First-principles data

Compound & Case & Method & Remark & Result \\
\hline
gas-phase reaction Al(Me-amd)(C2H5)2 → Al(Me-amd) + CH3CH2CH2CH3 & Me-amd: N,N'-dimethylacetamidinate & rev-vdW-DF2//PBE0-D3(BJ) & not checked against measurements & reaction enthalpy at 298 K 132.9 kJ/mol \\
addition WOCl₄(g) + HI(g) → W(OH)Cl₄I(g) & - & PBE0-D3(BJ)//ωB97X-D3(BJ) & not checked against measurements & reaction enthalpy at 298 K 28.5 kJ/mol \\
gas-phase reaction WO2HBr → WO2 + HBr & - & r2SCAN-D4//PBE0-D3(BJ) & not checked against measurements & reaction enthalpy at 298 K 385.0 kJ/mol \\
gas-phase reaction GeEt2 → GeHEt + C2H4 & - & ωB97M-V//PBE0-D3(BJ) & not checked against measurements & reaction enthalpy at 298 K 116.4 kJ/mol; Gibbs energy of reaction at 298 K and 1 bar 71 kJ/mol; Gibbs energy of reaction at 500 K and 1 bar 39 kJ/mol; Gibbs energy of reaction at 700 K and 1 bar 7 kJ/mol \\
the gas-phase reaction Ru(C6H6)(chd) → Ru(chd) + C6H6 & chd: 1,3-cyclohexadiene & CCSD(T)//PBE0-D3(BJ) & not checked against measurements & reaction enthalpy at 298 K 331.3 kJ/mol \\
gas-phase reaction cyclo[CH2CH2CH2CH2CH2CH2] → cyclo[CH2CH2CH2CH2CH2CH] + H & - & r2SCAN-D4//PBE0-D3(BJ) & - & reaction enthalpy at 298 K 388.3 kJ/mol \\
the gas-phase reaction WO2HI → WO2 + HI & - & ωB97M(2)//PBE0-D3(BJ) & not checked against measurements & reaction enthalpy at 298 K 374.1 kJ/mol \\
the gas-phase reaction WF6 + SiH3OH → W(OSiH3)F5 + HF & second reactant: a molecular model of a lone silanol, in its smallest model; surface modeled: silica & r2SCAN-D4//ωB97X-D3(BJ) & not checked against measurements & reaction enthalpy at 298 K -8.0 kJ/mol \\